Computed values

hexagonal Nb2PbC (space group No. 194) was studied in r2SCAN, where its calculated band gap equals 0.00 eV. triclinic La2AgAuO4 (space group No. 2) (+1% uniaxial strain along [010]) was studied in HSE06, where its calculated band gap equals 3.02 eV. monoclinic GeSi13 (space group No. 8) (+1.6% uniaxial strain along [010]) was studied in Tersoff (force field), where its volume equals 20.4 Å³ per atom. triclinic AuBiS (space group No. 1) was studied in HSE06, where its electron effective mass equals 0.33 m_e. trigonal Ni5AgIn9 (space group No. 157) (+1% biaxial strain in the (0001) plane) was studied in r2SCAN, where its a-axis length equals 7.746 Å, its lattice parameter c equals 5.354 Å, its density equals 8.563 g/cm3, its ⟨d_NN⟩ equals 2.647 Å, its shortest In–neighbor distance in the first coordination shell equals 2.630 Å and its longest center-to-vertex distance in the In coordination polyhedron equals 3.345 Å. C2N4O4Te3 (space group C2/c) was studied in r²SCAN+D3(BJ), where its density equals 3.837 g/cm3, its ⟨d_NN⟩ equals 1.515 Å, its a-axis length equals 14.13 Å, its unit-cell edge length b equals 9.106 Å, its lattice parameter c equals 8.749 Å and its lattice angle β of the conventional cell equals 125.9 °. orthorhombic PdPt5Ge3 (space group No. 38) was studied in PBEsol, where its volume equals 15.2 Å³ per atom. Within PBEsol, Nb2Pd (space group Fmmm) is found to have a volume of 16.4 Å³ per atom. Within PBEsol, orthorhombic Ba4O2TeSe (space group No. 38) (on the lattice of Sr4O2TeSe) is found to have a median energy of optical transitions of 5.589 eV. Within PBEsol, hexagonal Nb3SnO6 (space group No. 182) is found to have a volume of 13.9 Å³ per atom. orthorhombic MgPb3Se2Te2 (space group No. 35) (on the lattice of MgHg3Se2Te2) was studied in r2SCAN, where its DOS within ~0.2 eV of E_F equals 0.185 states/eV per atom. Within LDA, monoclinic TiSn3S6Se2 (space group No. 5) (at 1 GPa) is found to have a calculated band gap of 0.00 eV. hexagonal Mg4ScAlO7 (space group No. 194) was studied in PBEsol, where its volume equals 11.3 Å³ per atom. trigonal La2Al2Pb3Ge (space group No. 156) was studied in LDA, where its DOS within ~0.2 eV of E_F equals 0.553 states/eV per atom. Within PBEsol, 4H-Ag (-3% uniaxial strain along [0001]) is found to have a DOS within ~0.2 eV of E_F of 0.271 states/eV per atom and a mean Fermi velocity ⟨v_F⟩ of 13.54 10⁵ m/s. Within r2SCAN, hexagonal YHgPb (space group No. 186) is found to have a formation energy of -0.40 eV per atom.